Calculated properties

DFT-PBEsol gives a neutral interstitial N atom (Nᵢ) in Co₂AlGe₂ (cobalt aluminum germanide) (P3̄m1, trigonal) (30-atom simulation cell) (remark: doubtful: the average over energy may be far from the value at the Fermi level itself, and can even change the other way) a density of states within about 0.4 eV of the Fermi level of 0.370 states/eV per atom.
DFT-r2SCAN gives a neutral Sc vacancy (next to 10 Al, 2 Sc and 2 Zn) in Sc2ZnAl3 (Pmm2) (36-atom cell) a density of states within about 0.4 eV of the Fermi level of 0.490 states/eV per atom.
r2SCAN+SOC predicts that a neutral vacant Si site (Va(Si)) in Sc₄Ga₃Si (scandium gallium silicide) (Pmm2, orthorhombic) (32-atom simulation cell) has a density of states within about 0.4 eV of the Fermi level of 0.743 states/eV per atom.
DFT-PBEsol gives substitutional Ga on the Sn site (Ga(Sn)) in Mn₂AgSnSe₄ (manganese silver tin selenide) (I4̄2m, tetragonal) (substitution level 1/4) a density of states within about 0.4 eV of the Fermi level of 0.244 states/eV per atom, a net spin moment of the cell of 0.000 μB and a largest spin moment on one atom of 3.908 μB.
DFT-HSE06 gives MgZr4Cu (P4/mmm) a density of states within about 0.4 eV of the Fermi level of 0.613 states/eV per atom.
DFT-HSE06 predicts that substitutional In on the Al site (In(Al)) (next to 6 Al and 6 V) in V-Al compound V₂Al₃ (P4/m, tetragonal) (substitution level 1/18) has a density of states within about 0.4 eV of the Fermi level of 0.431 states/eV per atom.
DFT-PBEsol gives a neutral vacant C site (Va(C)) in AlMoCN (P3m1, trigonal) (36-atom simulation cell) a density of states within about 0.4 eV of the Fermi level of 0.405 states/eV per atom.
MS-B86bl gives substitutional Mn on the Mo site (Mn(Mo)) (site 1 of 3) in W-Mo compound WMo₇ (R3̄m, rhombohedral) (substitution level 1/28) a density of states within about 0.4 eV of the Fermi level of 0.609 states/eV per atom, a spin polarisation near the Fermi level of 7.08 %, a net spin moment of the cell of 3.306 μB and a largest spin moment on one atom of 3.212 μB.
DFT-PBEsol gives substitutional As on the Sc site (As(Sc)) in B1 ScS (substitution level 1/16) a density of states within about 0.4 eV of the Fermi level of 0.609 states/eV per atom.
r2SCAN+rVV10 gives Sn₂Cr₃Se₈ (tin chromium selenide) (C2/m, monoclinic) a density of states within about 0.4 eV of the Fermi level of 0.237 states/eV per atom, a spin polarisation near the Fermi level of 23.64 % and a largest spin moment on one atom of 3.380 μB.
DFT-HSE06 predicts that a neutral vacant O site (Va(O)) (next to 1 Mo and 1 V) in VNbMo₂O₁₀ (vanadium niobium molybdenum oxide) (P4mm, tetragonal) (28-atom simulation cell) has a density of states within about 0.4 eV of the Fermi level of 0.004 states/eV per atom, a net spin moment of the cell of 4 μB and a largest spin moment on one atom of 1.485 μB.
SG4 gives InNiSb (indium nickel antimonide) (F4̄3m, cubic) (remark: doubtful) a density of states within about 0.4 eV of the Fermi level of 0.345 states/eV per atom.
HSE12s+SOC predicts that neutral antisite In on the La sublattice (In(La)) in LaInO (lanthanum indium oxide) (P4/nmm, tetragonal) (24-atom simulation cell) has a density of states within about 0.4 eV of the Fermi level of 0.319 states/eV per atom.
DFT-PBEsol predicts that substitutional Ga on the Al site (Ga(Al)) in Cu-Al compound Cu₇Al (Fm3̄m, cubic) (substitution level 1/4) has a density of states within about 0.4 eV of the Fermi level of 0.289 states/eV per atom.
DFT-r2SCAN predicts that the Ta-Nb-Ni compound Ta₃NbNi₁₂ (Immm, orthorhombic) has a density of states within about 0.4 eV of the Fermi level of 0.434 states/eV per atom and an energy of mixing from TaNi3 and NbNi3 in the I4/mmm structure of 0.131 meV/atom.
optB88-vdW predicts that Nb6Mo5Al (Immm) has a density of states within about 0.4 eV of the Fermi level of 0.653 states/eV per atom.